Simulation summary

We ran r2SCAN+U on Ra2CuGe2O7 (P-421m) and found that its mean Bader basin volume V_Bader of Ra is 29.0 Å^3, its mean Bader basin volume V_Bader of Cu is 12.5 Å^3, its mean Bader basin volume V_Bader of Ge is 8.4 Å^3 and its mean Bader basin volume V_Bader of O is 16.6 Å^3.

When AgCo2Te4 (Fd-3m, no. 227) is calculated with r2SCAN, the electric field gradient asymmetry η at the tellurium nucleus is 0.00.

When Ag3TcI2Cl6 (C2/m) is calculated with HSE06, the calculated bandgap Eg for a single spin orientation is 1.79 eV.

We ran r2SCAN+U on TlBe2WF8 (R-3, no. 148) and found that its me* (DOS) is 0.42 mₑ, its CB effective density of states at room temperature is 6.8e+18 cm⁻³, its energy separation to the next conduction band of the same spin is 2.02 eV, its energy offset to the CBM of the other spin channel is 0.25 eV, its effective mass of holes is 12 mₑ and its effective hole mass for density of states calculations is 5.4 mₑ.